Calculated properties

## low-density non-crystalline InGaZnO$_4$ (mass density 4.75 g/cm³), O atom (neighbours Ga at 1.89 Å (which has 4 O), Ga at 1.91 Å (4 O), Zn at 1.95 Å (4 O); 2.12 Å from the defect) at an O vacancy (charge +2; the missing O was bonded to 2 In and 1 Ga; nearest metals Ga at 2.0 Å, In at 2.4 Å, Zn at 2.8 Å, Ga at 2.8 Å and In at 2.8 Å)
LAK ΔSCF on r2SCAN geometries results
remark: not checked against measurements; a learned potential made the glass; includes a lasting rearrangement of the glass; without the cell's charged background, about 0.2 eV higher per unit of positive charge
core-level O 1s binding-energy shift (relative to its element's mean in the defect-free film): 0.52 eV